With r²SCAN, we obtain for orthorhombic B6 Co2 Mn1 Ta1 (Amm2, no. 38) a net moment of 0.00 μB/atom. Calculations on TiSb2S5 (C2/m) with vdW-DF-cx yield a density of 3.94 g/cm³, an energy above competing phases of 84 meV/atom and a states at Fermi level of 0.10 per eV per atom. With r²SCAN, we obtain for hexagonal Cu3 Na1 Pt2 (P6/mmm, no. 191) a shear modulus of 58 GPa and a Young's modulus of 152 GPa. With r²SCAN, we obtain for cubic As1 Cs3 O4 (I-43m, no. 217) a net moment of 0.00 μB/atom. Calculations on tetragonal Gd1 Ni1 O4 Sr1 (I4mm, no. 107) with r²SCAN (remark: the magnetic order is undecided) yield a net moment of 1.14 μB/atom. With r2SCAN+D4, we obtain for BiXeF7 (P1) a volume of 18.3 Å³/atom. With r2SCAN+rVV10, we obtain for tetragonal As3 Be2 Cs1 Mn2 (P4mm, no. 99) an energy of formation of -0.43 eV/atom. Calculations on rhombohedral Be9 Ni2 Si1 (R3m, no. 160) (non-spin-polarized) with r²SCAN yield a shear modulus of 154 GPa and a Young's modulus of 346 GPa. Calculations on tetragonal C2 Ru1 U2 (I4/mmm, no. 139) with r²SCAN yield a density of 13.41 g/cm³, an energy above competing phases of -49 meV/atom and a cohesive energy of 6.82 eV/atom. With HSE06, we obtain for tetragonal La1 Na1 O2 (I4_1/amd, no. 141) a volume of 16.4 Å³/atom. With GGA-PBE, we obtain for triclinic Cl5 Lu2 S1 Tl1 (P-1, no. 2) an energy of formation of -1.96 eV/atom. Calculations on YZnGa (P63/mmc) with r²SCAN yield a density of 6.17 g/cm³, an energy above competing phases of 36 meV/atom, a cohesive energy of 3.45 eV/atom and a states at Fermi level of 0.58 per eV per atom. With r²SCAN, we obtain for orthorhombic Nb2 Ni3 Sb3 (Imm2, no. 44) a mismatch between the filled Ni d states and copper's of 0.13 eV. Calculations on Rb4PtCrSe4 (P21) with GGA-PBE yield a density of 4.72 g/cm³, an energy above competing phases of 55 meV/atom and a cohesive energy of 3.15 eV/atom. With r²SCAN, we obtain for monoclinic Co1 Ge3 Ni3 Sb1 (Pm, no. 6) a net moment of 0.00 μB/atom. Calculations on WTeS (P63mc) with r2SCAN+D4 yield a density of 8.85 g/cm³ and an energy above competing phases of 82 meV/atom. With r2SCAN+rVV10, we obtain for rhombohedral As1 Ga4 P4 Tl1 (R3m, no. 160) an energy of formation of -0.32 eV/atom. Calculations on orthorhombic Cd1 Mn4 Na2 P4 (Pmm2, no. 25) (transition: Curie) with r2SCAN linear response, mean field yield a mean-field Curie temperature by linear response of 1179 K. With r²SCAN, we obtain for antiperovskite Mg3PN an energy of formation of -0.87 eV/atom. With r2SCAN+U, we obtain for trigonal Co17 O24 V1 (P-3m1, no. 164) a density of 5.96 g/cm³ and an energy above competing phases of 19 meV/atom. Calculations on tetragonal Mo1 O6 Sr1 Te1 (P-42_1m, no. 113) with r²SCAN yield a volume of 15.4 Å³/atom. Calculations on monoclinic Be2 F7 Lu1 (C2/m, no. 12) with r²SCAN yield an energy of formation of -3.78 eV/atom. With r2SCAN+rVV10, we obtain for cubic Ca4 S3 Se1 (I-43m, no. 217) a density of 2.96 g/cm³, an energy above competing phases of 6 meV/atom and a cohesive energy of 5.04 eV/atom. With GGA-PBE, we obtain for orthorhombic B2 Mo1 Ta3 (Fmm2, no. 42) a net moment of 0.00 μB/atom.